Relaxed structures from a DFT study of the reaction O-Zr(C5H5)(NMe2)2* + H2O → O-Zr(C5H5)(NMe2)(OH)* + HNMe2 (co-reactant's ligand exchange; following O-H* + ZrCp(NMe2)3 → O-Zr(C5H5)(NMe2)2* + HNMe2; the grafted Zr is bonded to two O of the surface) on amorphous InGaZnO4 with 6.9 OH per nm²

They can include metastable forms and reference structures, such as a clean host or a free molecule. Learned potentials proposed many of the starting structures, and made any amorphous part.

A slab (C9Ga12H32In12N2O56Zn12Zr), relaxed in r2SCAN+rVV10 with the first 49 atoms held:
136
Lattice="10.829 0 0 0.3179 10.7511 0 0 0 30" pbc="T T F"
H 6.159 1.301 6.038
H 9.985 6.903 6
O 6.706 1.677 6.732
H 1.832 8.44 6.737
O 10.09 6.826 6.95
O 8.868 9.608 7.05
H 6.772 5.285 7.134
O 2.513 8.651 7.381
H 3.297 10.146 7.561
Zn 3.717 7.121 7.902
Zn 6.086 3.032 8.03
O 6.423 4.947 7.963
O 2.601 5.678 8.016
In 7.698 0.346 8.124
Zn 0.766 6.134 8.088
Ga 9.493 8.29 8.071
O 3.888 10.652 8.162
O 5.386 7.717 8.442
O 4.489 2.702 9.114
O 0.259 7.92 9.051
O 1.716 3.176 9.243
Zn 1.709 9.127 9.236
Ga 4.83 9.322 9.173
O 7.258 2.042 9.269
In 2.622 1.39 9.402
H 9.552 5.044 9.396
O 10.501 5.272 9.447
O 8.415 7.617 9.45
O 6.345 10.305 9.376
In 3.377 4.463 9.578
In 6.727 6.307 9.645
O 9.246 10.39 9.787
O 0.994 0.127 9.881
O 3.435 8.628 10.243
In 5.629 1.426 10.6
O 8.09 4.944 10.619
O 4.987 5.459 10.582
Ga 10.218 0.599 10.681
O 9.913 2.411 10.734
Zn 8.079 2.971 10.749
In 10.23 7.105 10.838
In 7.68 9.351 10.783
In 0.573 3.853 10.89
O 3.678 0.929 11.12
O 2.184 5.177 11.183
Zn 4.381 7.154 11.381
O 6.286 7.765 11.385
O 6.467 2.804 11.964
Zn 2.419 8.978 11.968
O 0.563 8.508 11.878
O 6.577 0.071 11.972
O 1.531 2.33 12.102
O 10.385 5.542 12.202
Zn 5.659 4.551 12.268
Ga 8.67 4.979 12.431
O 9.978 0.333 12.533
O 8.767 8.321 12.472
Ga 2.886 1.198 12.877
O 3.319 7.328 12.915
Ga 7.107 7.563 13.056
Ga 10.3 9.329 13.111
O 8.91 3.316 13.205
O 7.178 5.733 13.22
In 2.329 5.433 13.264
O 3.024 10.115 13.337
In 10.761 2.18 13.457
In 6.523 1.243 13.609
O 4.286 4.612 13.648
O 4.438 1.659 13.896
O 6.016 8.468 14.194
Zn 4.102 8.64 14.159
O 0.965 4.08 14.418
O 1.628 1.364 14.492
O 1.182 6.651 14.665
Ga 4.721 3.253 14.796
O 10.797 9.549 14.879
O 7.454 0.001 15.04
O 6.596 2.897 15.011
Ga 8.388 3.347 15.004
H 6.281 5.711 15.038
H 1.677 7.33 15.155
Zn 1.883 10.314 15.232
O 9.712 2.096 15.431
O 9.075 4.944 15.6
Ga 0.175 5.341 15.617
Ga 6.958 9.209 15.608
Zn 9.253 0.275 15.717
O 8.302 7.95 15.777
O 2.961 8.708 15.781
O 6.317 5.753 16.006
In 1.53 2.642 16.123
O 3.59 3.336 16.272
Zn 10.182 8.368 16.357
Ga 8.036 6.259 16.46
H 3.408 6.706 16.495
H 3.537 8.929 16.529
H 3.564 4.288 16.569
H 4.794 5.986 16.559
O 3.847 5.927 16.862
O 1.476 0.718 17.023
O 10.456 6.604 16.991
O 5.743 9.379 16.952
O 0.738 4.289 17.122
H 5.689 10.286 17.267
O 9.998 10.068 17.386
H 0.749 0.46 17.604
H 9.99 2.022 18.036
H 1.779 7.025 18.126
H 9.348 10.079 18.093
H 6.631 4.607 18.321
N 8.143 6.1 18.398
Zr 10.374 5.167 18.574
H 6.049 6.209 18.739
H 9.194 7.909 18.77
H 7.413 8.076 18.78
C 10.014 2.626 18.933
C 6.879 5.508 18.88
C 8.258 7.427 19.048
C 1.562 7.356 19.14
H 1.272 8.418 19.098
H 7.889 3.195 19.159
H 1.343 2.649 19.488
C 8.907 3.277 19.501
C 0.33 2.965 19.692
N 0.517 6.546 19.748
H 2.497 7.288 19.715
H 6.941 5.266 19.946
H 8.261 7.305 20.137
C 9.361 4.021 20.625
C 10.749 3.803 20.748
C 0.357 6.909 21.136
H 10.97 7.984 21.229
H 8.744 4.612 21.286
H 0.569 4.232 21.494
H 10.36 6.37 21.601
H 1.268 6.716 21.723

A slab (C7Ga12H25In12NO56Zn12Zr), relaxed in r2SCAN+rVV10 with the first 49 atoms held:
126
Lattice="10.829 0 0 0.3179 10.7511 0 0 0 30" pbc="T T F"
H 6.159 1.301 6.038
H 9.985 6.903 6
O 6.706 1.677 6.732
H 1.832 8.44 6.737
O 10.09 6.826 6.95
O 8.868 9.608 7.05
H 6.772 5.285 7.134
O 2.513 8.651 7.381
H 3.297 10.146 7.561
Zn 3.717 7.121 7.902
Zn 6.086 3.032 8.03
O 6.423 4.947 7.963
O 2.601 5.678 8.016
In 7.698 0.346 8.124
Zn 0.766 6.134 8.088
Ga 9.493 8.29 8.071
O 3.888 10.652 8.162
O 5.386 7.717 8.442
O 4.489 2.702 9.114
O 0.259 7.92 9.051
O 1.716 3.176 9.243
Zn 1.709 9.127 9.236
Ga 4.83 9.322 9.173
O 7.258 2.042 9.269
In 2.622 1.39 9.402
H 9.552 5.044 9.396
O 10.501 5.272 9.447
O 8.415 7.617 9.45
O 6.345 10.305 9.376
In 3.377 4.463 9.578
In 6.727 6.307 9.645
O 9.246 10.39 9.787
O 0.994 0.127 9.881
O 3.435 8.628 10.243
In 5.629 1.426 10.6
O 8.09 4.944 10.619
O 4.987 5.459 10.582
Ga 10.218 0.599 10.681
O 9.913 2.411 10.734
Zn 8.079 2.971 10.749
In 10.23 7.105 10.838
In 7.68 9.351 10.783
In 0.573 3.853 10.89
O 3.678 0.929 11.12
O 2.184 5.177 11.183
Zn 4.381 7.154 11.381
O 6.286 7.765 11.385
O 6.467 2.804 11.964
Zn 2.419 8.978 11.968
O 0.551 8.515 11.882
O 6.551 0.06 11.968
O 1.562 2.338 12.123
Zn 5.404 4.365 12.171
O 10.402 5.524 12.175
Ga 8.694 4.957 12.431
O 10.006 0.343 12.529
O 8.75 8.382 12.453
Ga 2.913 1.201 12.919
O 3.294 7.309 12.896
Ga 7.087 7.699 13.07
Ga 10.295 9.349 13.123
O 8.934 3.291 13.189
In 2.255 5.435 13.258
O 3.057 10.118 13.32
O 7.41 5.89 13.426
In 10.812 2.147 13.481
In 6.463 1.193 13.626
O 4.243 4.629 13.651
O 4.452 1.782 13.896
Zn 3.962 8.596 14.236
O 5.898 8.442 14.26
O 0.921 4.035 14.432
O 1.666 1.34 14.555
O 1.061 6.617 14.558
Ga 4.87 3.38 14.855
O 10.685 9.536 14.909
O 6.678 2.827 15
Ga 8.473 3.207 15.004
H 1.528 7.364 14.995
O 7.75 10.671 14.97
Zn 1.766 10.333 15.348
O 9.758 1.989 15.437
Ga 7.637 5.998 15.366
O 8.164 7.733 15.508
O 9.046 4.858 15.589
Ga 6.96 9.163 15.623
Ga 10.984 5.324 15.67
O 2.661 8.651 15.688
Zn 9.188 0.227 15.815
O 6.059 5.302 15.963
H 5.416 6.016 16.045
In 1.585 2.697 16.146
O 3.737 3.206 16.329
Zn 9.972 8.243 16.274
H 2.63 8.216 16.586
H 3.497 5.892 16.677
O 1.366 0.796 17.049
H 3.866 3.897 16.989
O 10.62 6.654 16.958
O 1.028 4.443 17.106
H 4.588 7.207 17.211
O 6.256 9.242 17.275
O 9.483 9.813 17.378
H 5.769 10.054 17.439
C 3.823 6.485 17.542
H 8.635 9.751 17.835
H 1.003 0.611 17.919
N 2.689 7.195 18.094
H 4.331 5.813 18.257
H 3.786 8.951 18.518
Zr 0.93 6.065 18.608
H 10.383 8.301 18.932
C 3.153 8.215 19.034
H 2.625 3.351 19.229
O 10.842 7.632 19.451
H 2.298 8.727 19.475
H 10.809 3.225 19.668
C 2.046 4.05 19.816
H 3.756 7.792 19.85
C 0.652 3.979 20.053
C 2.545 5.188 20.484
H 3.573 5.517 20.496
C 0.295 5.077 20.866
C 1.465 5.827 21.125
H 10.13 5.327 21.204
H 1.506 6.755 21.673
